Within PET-OMat-S (machine-learned potential), CoAuAl (F-43m, No. 216) (remark: not the ground state; without LO-TO splitting) is found to have a highest phonon wavenumber at q = 0 (without LO–TO splitting) of 238 cm⁻¹.
VAg6In (P4/mmm, No. 123) was studied in HSE06 (remark: not the ground state; without LO-TO splitting), where its highest phonon wavenumber at q = 0 (without LO–TO splitting) equals 181 cm⁻¹.
Within GGA-PBEsol, Ti4IrZn3 (Pmmm, No. 47) (remark: without LO-TO splitting) is found to have a highest phonon wavenumber at q = 0 (without LO–TO splitting) of 312 cm⁻¹.
Within GGA-PBEsol, AuSb3O6 (P2/m) (remark: without LO-TO splitting) is found to have a highest phonon wavenumber at q = 0 (without LO–TO splitting) of 598 cm⁻¹.